Y2PdTe (space group #166) was studied in GAM, where its bulk resistivity × MFP, basal plane equals 24.93 10⁻¹⁶ Ω m² and its ρλ figure of merit for c-axis transport equals 20.21 10⁻¹⁶ Ω m².